Computed values

r²SCAN+rVV10 run on Ge2Bi3SbTe8 (Cm) (remark: doubtful: it includes the strain energy of another functional's geometry) finished: formation energy referenced to the R3m phases of GeSb2Te4 and GeBi2Te4 = 0.966 meV atom⁻¹
rev-vdW-DF2 run on GeBiSbTe4 (Cm) finished: formation energy referenced to the R3m phases of GeSb2Te4 and GeBi2Te4 = 1.165 meV atom⁻¹